[PW6B95-D3(BJ)//ωB97X-D3(BJ)] gas-phase ligand-exchange reaction RuHCl3 + SiH4 → RuH2Cl2 + SiH3Cl (remark: not checked against measurements; a ground state's spin is unsure; spin-contaminated): enthalpy of the singlet transition state relative to the separated reactants at 298 K = 4.1 kJ/mol